Simulation summary

* Cl-precovered Mo(110) (8.9 Cl per nm²) with adsorbed H2O2, 1.12 nm² cell: rev-vdW-DF2 (remark: this method missed its lab check on clean surfaces; an adsorbed state may be short-lived; only a state on top of the layer, and a chemisorbed one may have been missed) adsorbate binding energy (negative = attractive) -0.20 eV
* BH3 on Me-amd-precovered Ir(111) (2.5 Me-amd/nm²), 1.61 nm² cell, Me-amd: N,N'-dimethylacetamidinate: optB88-vdW//rev-vdW-DF2 (remark: the same calculation in rev-vdW-DF2 missed its lab check on clean surfaces) adsorbate binding energy (negative = attractive) -2.37 eV
* OH adsorbed on bare Ag(111), coverage 0.87 per nm², intact: vdW-DF2 (remark: the same calculation in r2SCAN+rVV10 missed its lab check) electronic adsorption energy ΔE_ads, exothermic negative -2.56 eV
* XeF2 adsorbed on fluorinated rutile SnO2(110), with 4.7 terminal F and 4.7 bridging F per nm², coverage 0.78 per nm², intact: ωB97M-V//r²SCAN+rVV10 (remark: not checked against measurements; depends on the slab's thickness) electronic adsorption energy ΔE_ads, exothermic negative -0.51 eV
* AlMe2(OiPr) adsorbed on a free monolayer of WSe2, coverage 0.66 per nm², intact: RPBE-D3//r²SCAN+rVV10 (remark: not checked against measurements; counts from the monomer, though the vapour can be largely dimers) electronic adsorption energy ΔE_ads, exothermic negative -0.76 eV
* NH2 adsorbate on a clean TiC(100) substrate, coverage 0.82 per nm², intact: vdW-DF2 (remark: the same calculation in r2SCAN+rVV10 missed its lab check) electronic adsorption energy ΔE_ads, exothermic negative -1.89 eV
* OH adsorbed on bare GaP(110), coverage 0.80 per nm², intact: HSE06-D3//r²SCAN+rVV10 (remark: the same calculation in r2SCAN+rVV10 missed its lab check) electronic adsorption energy ΔE_ads, exothermic negative -2.38 eV
* Co(iPr-amd)2 adsorbed on Co/Si-terminated CoSi(100) precovered with 5.1 Cl per nm², 1.56 nm² cell, iPr-amd: N,N'-diisopropylacetamidinate: RPBE//rev-vdW-DF2 (remark: the same calculation in rev-vdW-DF2 missed its lab check on clean surfaces; includes a transfer of charge that depends on the cell, and is probably overstated; may be bound too weakly, as this method favours another spin) adsorbate binding energy (negative = attractive) 0.07 eV